HSE06 on r2SCAN geometries predicts that a Ga atom (bonded to 5 O at 1.86 to 2.06 Å) in non-crystalline Ga2O3 (defect-free, melt-quenched sample 2) (remark: such values missed their lab check; a learned potential made the glass) has a ⁷¹Ga quadrupolar coupling constant C_Q of 7.2 MHz. ωB97M(2)//PBE0-D3(BJ) predicts that the gas-phase reaction Ru2Cl8 → 2 RuCl4 (remark: not checked against measurements; a ground state's spin is unsure) has a ΔH_d at 298 K (dissociation) of 97.9 kJ mol⁻¹. PBEsol ΔSCF on r2SCAN+rVV10 geometries gives a surface Si atom (bonded to 3 O, and to C of the adsorbate; 1.4 Å below the adsorbate-free surface's top heavy atom) beside reacted GaMe3 (split into C2H6Ga (on O) and CH3 (on Si)) on dried amorphous SiO2, with strained, exposed Si and 1.4 free OH per nm² (coverage 0.69 per nm²) (remark: its lab check passed, but had no case like this; one small patch, and a learned potential made the glass; the surface is metastable, as it has a lower form; other products may be lower) a Si 2p3/2 BE (vs. E_vac of the adsorbate-free surface, one-point calibration to experiment) of 108.10 eV and a binding energy offset of the silicon 2p3/2 photoemission peak from the substrate's own peak of -0.47 eV. HSE06 ΔSCF on r2SCAN geometries predicts that a Ga atom (neighbours O at 1.81, 1.83 and 1.83 Å; H at 1.64 Å; nearest metal Zn at 2.68 Å; 1.64 Å from the defect) at an O vacancy holding one H (charge +1; as H on metal; the missing O was bonded to 2 Ga and 1 Zn; nearest metals Ga at 1.8 Å, Ga at 1.9 Å, Zn at 2.6 Å, Zn at 3.0 Å and Zn at 3.2 Å) in amorphous InGaZnO4 of low density (5.24 g/cm³) (remark: not checked against measurements; a learned potential made the glass; without the cell's charged background, about 0.2 eV higher per unit of positive charge) has a Ga 2p XPS binding energy shift vs. the mean over Ga atoms in the defect-free film of 0.21 eV.